Calculated properties

stepped Mo(321) with one top-plane Mo atom replaced by S by BEEF-vdW on rescaled rev-vdW-DF2 geometries (remark: the same calculation in rev-vdW-DF2 missed its lab check on pure metals) → substitution energy (S taken from gaseous H2S minus H2, Mo returned to solid Mo) -2.41 eV, segregation energy (from the like site 4.0 Å deep, negative if this site is favored) -3.90 eV
B substituting for one Ir atom 2.2 Å beneath the stepped Ir(211) surface, B moves off-site on relaxation by BEEF-vdW on rescaled rev-vdW-DF2 geometries (remark: the same calculation in rev-vdW-DF2 missed its lab check on pure metals; metastable, as the impurity lies over 1 eV lower away from the site) → substitution energy (B taken from gaseous BH3 minus 3/2 H2, Ir returned to solid Ir) 0.08 eV, segregation energy (from the like site 4.6 Å deep, negative if this site is favored) -0.64 eV
N in place of one Al atom 4.7 Å below the Al(111) surface, N relaxes off the site by rev-vdW-DF2 (remark: this method missed its lab check on pure metals) → substitution energy (N taken from gaseous NH3 minus 3/2 H2, Al returned to solid Al) 0.80 eV
Ti substituting for one Nb atom at a depth of 4.1 Å in Si-terminated NbSi₂(101̄2) by r²SCAN+rVV10 on rescaled rev-vdW-DF2 geometries (remark: the same calculation in rev-vdW-DF2 missed its lab check on pure metals) → substitution energy (Ti taken from solid Ti, Nb returned to solid Nb) 0.11 eV
substitutional Zn at a top-layer Al site of the Al/Rh-terminated RhAl(110) surface by rev-vdW-DF2 (remark: this method missed its lab check on pure metals) → substitution energy (Zn taken from solid Zn, Al returned to solid Al) 0.94 eV, segregation energy (from the like site 4.3 Å deep, negative if this site is favored) -0.18 eV
Cu substituting for one Si atom at a depth of 1.5 Å in Si-terminated CoSi₂(111), Cu moves off-site on relaxation by rev-vdW-DF2 (remark: this method missed its lab check on pure metals; the thin clean slab is slightly more stable with its upper planes slid) → substitution energy (Cu taken from solid Cu, Si returned to solid Si) 1.17 eV, segregation energy (from the like site 6.1 Å deep, negative if this site is favored) -0.06 eV
one Hf atom replacing one Si atom 2.5 Å under the Si-terminated (112) face of MoSi₂ in its tetragonal form by RPBE on rescaled rev-vdW-DF2 geometries (remark: the same calculation in rev-vdW-DF2 missed its lab check on pure metals) → substitution energy (Hf taken from solid Hf, Si returned to solid Si) 0.96 eV, segregation energy (from the like site 4.4 Å deep, negative if this site is favored) -0.21 eV
C_Si in RhSi(011) (MnP type, Si termination, depth 4.2 Å), b < a < c setting by RPBE on rescaled rev-vdW-DF2 geometries (remark: the same calculation in rev-vdW-DF2 missed its lab check on pure metals) → substitution energy (C taken from gaseous CH4 minus 2 H2, Si returned to solid Si) 5.31 eV
Ru_Ni in NiAl(110) (Al/Ni-terminated, site depth 2.1 Å) by BEEF-vdW on rescaled rev-vdW-DF2 geometries (remark: the same calculation in rev-vdW-DF2 missed its lab check on pure metals) → substitution energy (Ru taken from solid Ru, Ni returned to ferromagnetic solid Ni) 0.07 eV, segregation energy (from the like site 4.2 Å deep, negative if this site is favored) 0.12 eV
P in place of one W atom in the top plane of the W(110) surface by r²SCAN+rVV10 on rescaled rev-vdW-DF2 geometries (remark: the same calculation in rev-vdW-DF2 missed its lab check on pure metals) → substitution energy (P taken from gaseous PH3 minus 3/2 H2, W returned to solid W) -1.39 eV, segregation energy (from the like site 4.4 Å deep, negative if this site is favored) -2.74 eV
C_Ta in the outermost atomic layer of Ta(110), C moves off-site on relaxation by rev-vdW-DF2 (remark: this method missed its lab check on pure metals) → substitution energy (C taken from gaseous CH4 minus 2 H2, Ta returned to solid Ta) 1.38 eV, segregation energy (from the like site 4.6 Å deep, negative if this site is favored) -1.52 eV
F_Al in CuAl₂(001) (θ phase, Al termination, depth 2.3 Å), F moves off-site on relaxation by RPBE on rescaled rev-vdW-DF2 geometries (remark: the same calculation in rev-vdW-DF2 missed its lab check on pure metals) → substitution energy (F taken from gaseous HF minus ½ H2, Al returned to solid Al) 0.57 eV, segregation energy (from the like site 4.7 Å deep, negative if this site is favored) -0.01 eV
Ta in place of one Ti atom 4.7 Å below the Si-terminated C54-TiSi2(111) surface, axes a < b < c by BEEF-vdW on rescaled rev-vdW-DF2 geometries (remark: the same calculation in rev-vdW-DF2 missed its lab check on pure metals; the clean surface is partly reconstructed) → substitution energy (Ta taken from solid Ta, Ti returned to solid Ti) 0.26 eV
P_Ti in Ti₅Si₃(0001) (Si/Ti-terminated, site depth 1.1 Å), P moves off-site on relaxation by BEEF-vdW on rescaled rev-vdW-DF2 geometries (remark: the same calculation in rev-vdW-DF2 missed its lab check on pure metals; not fully relaxed) → substitution energy (P taken from gaseous PH3 minus 3/2 H2, Ti returned to solid Ti) 1.59 eV, segregation energy (from the like site 3.8 Å deep, negative if this site is favored) -0.24 eV
Si-terminated NiSi₂(111) with one Si atom in the surface plane replaced by H, H sits at the side of the vacancy, whose formation is included by r²SCAN+rVV10 on rescaled rev-vdW-DF2 geometries (remark: the same calculation in rev-vdW-DF2 missed its lab check on pure metals; metastable, as the impurity lies lower away from the site) → substitution energy (H taken from gaseous ½ H2, Si returned to solid Si) 0.95 eV, segregation energy (from the like site 4.6 Å deep, negative if this site is favored) -0.12 eV
substitutional Hf at the Ru site 2.2 Å below the Ru/Si-terminated (110) surface of CsCl-type RuSi by BEEF-vdW on rescaled rev-vdW-DF2 geometries (remark: the same calculation in rev-vdW-DF2 missed its lab check on pure metals) → substitution energy (Hf taken from solid Hf, Ru returned to solid Ru) 0.99 eV, segregation energy (from the like site 4.2 Å deep, negative if this site is favored) -0.72 eV
Ti in place of one N atom 4.8 Å below the N-terminated ε-TaN(10-11) surface, Ti moves off-site on relaxation by r²SCAN+rVV10 on rescaled rev-vdW-DF2 geometries (remark: the same calculation in rev-vdW-DF2 missed its lab check on pure metals; metastable, as a structure with a displaced host atom lies over 1 eV lower) → substitution energy (Ti taken from solid Ti, N returned to gaseous NH3 minus 3/2 H2) 8.91 eV
N in place of one Al atom 2.1 Å below the Al/Ru-terminated RuAl(110) surface, N relaxes off the site by r²SCAN+rVV10 on rescaled rev-vdW-DF2 geometries (remark: the same calculation in rev-vdW-DF2 missed its lab check on pure metals; the slab may have a lower magnetic state; metastable, as a structure with a displaced host atom lies over 1 eV lower) → substitution energy (N taken from gaseous NH3 minus 3/2 H2, Al returned to solid Al) 4.72 eV, segregation energy (from the like site 4.2 Å deep, negative if this site is favored) -0.11 eV
Mo substituting for one Rh atom 4.5 Å beneath the stepped Rh(211) surface by r²SCAN+rVV10 on rescaled rev-vdW-DF2 geometries (remark: the same calculation in rev-vdW-DF2 missed its lab check on pure metals; the slab may have a lower magnetic state) → substitution energy (Mo taken from solid Mo, Rh returned to solid Rh) -0.84 eV
Ag on Mo's site in amorphous MoN, mean over sites by PBEsol on r²SCAN geometries (remark: not checked against measurements; a learned potential made the glass) → substitution energy (against bulk Ag and bulk Mo) 2.78 eV
Ag in place of one Ru atom 2.3 Å below the stepped Ru(10-15) surface by RPBE on rescaled rev-vdW-DF2 geometries (remark: the same calculation in rev-vdW-DF2 missed its lab check on pure metals) → substitution energy (Ag taken from solid Ag, Ru returned to solid Ru) 1.92 eV, segregation energy (from the like site 3.9 Å deep, negative if this site is favored) 0.18 eV
Ni-terminated δ-Ni₂Si(100) with Sn substituted for one Si atom 3.5 Å below the surface, b < a < c setting by RPBE on rescaled rev-vdW-DF2 geometries (remark: the same calculation in rev-vdW-DF2 missed its lab check on pure metals; the clean slab may be magnetic) → substitution energy (Sn taken from solid α-Sn, Si returned to solid Si) 1.74 eV
Ti substituting for one Mo atom at a depth of 4.1 Å in Si-terminated Mo₃Si(110) by RPBE on rescaled rev-vdW-DF2 geometries (remark: the same calculation in rev-vdW-DF2 missed its lab check on pure metals) → substitution energy (Ti taken from solid Ti, Mo returned to solid Mo) -0.75 eV
substitutional Li on the W site in amorphous W₂N, averaged over sites by RPBE on r²SCAN geometries (remark: not checked against measurements; a learned potential made the glass) → substitution energy (against bulk Li and bulk W) 0.43 eV
P in place of one N atom 2.1 Å below the TiN(100) surface by r²SCAN+rVV10 on rescaled rev-vdW-DF2 geometries (remark: the same calculation in rev-vdW-DF2 missed its lab check on pure metals) → substitution energy (P taken from gaseous PH3 minus 3/2 H2, N returned to gaseous NH3 minus 3/2 H2) 3.57 eV, segregation energy (from the like site 4.3 Å deep, negative if this site is favored) -0.08 eV
Ta in place of one Cu atom 3.7 Å below the Cu(110) surface by RPBE on rescaled rev-vdW-DF2 geometries (remark: the same calculation in rev-vdW-DF2 missed its lab check on pure metals) → substitution energy (Ta taken from solid Ta, Cu returned to solid Cu) 1.19 eV
Ti substituting for one Ta atom at a depth of 4.0 Å in Al-terminated Al₃Ta(110) by rev-vdW-DF2 (remark: this method missed its lab check on pure metals) → substitution energy (Ti taken from solid Ti, Ta returned to solid Ta) -0.34 eV
substitutional V on the Ta site in amorphous Ta₃₆Si₁₄N₅₀, averaged over sites by r2SCAN (remark: not checked against measurements; a learned potential made the glass; only 1 site gave a value) → substitution energy (against bulk V and bulk Ta) -0.57 eV
Mg substituting for one Si atom at a depth of 0.4 Å in Si-terminated TaSi₂(101̄2) by rev-vdW-DF2 (remark: this method missed its lab check on pure metals) → substitution energy (Mg taken from solid Mg, Si returned to solid Si) 0.40 eV, segregation energy (from the like site 4.2 Å deep, negative if this site is favored) -1.12 eV
O in place of one Ni atom 1.7 Å below the ferromagnetic Ni(100) surface, O relaxes off the site by BEEF-vdW on rescaled rev-vdW-DF2 geometries (remark: the same calculation in rev-vdW-DF2 missed its lab check on pure metals) → substitution energy (O taken from gaseous H2O minus H2, Ni returned to ferromagnetic solid Ni) 0.73 eV, segregation energy (from the like site 5.2 Å deep, negative if this site is favored) -2.30 eV
B_Co defect 0.1 Å beneath the Co/Si-terminated (100) surface of CoSi by rev-vdW-DF2 (remark: this method missed its lab check on pure metals; the clean slab may be magnetic) → substitution energy (B taken from gaseous BH3 minus 3/2 H2, Co returned to ferromagnetic solid Co) 0.25 eV
substitutional W on the Ru site in amorphous Ru₇₀Ta₃₀, averaged over sites by r2SCAN (remark: not checked against measurements; a learned potential made the glass) → substitution energy (against bulk W and bulk Ru) 0.47 eV